ScSiTe3 [R-3] | diffusion Monte Carlo on cohesion (with LDA's fixed nodes, against r²SCAN) | DMC correction to the cohesive energy: 0.04 eV/atom
Co₂RhSb₃ [P6₃/mmc] | PBEsol | formation energy from the elements: -0.30 eV/atom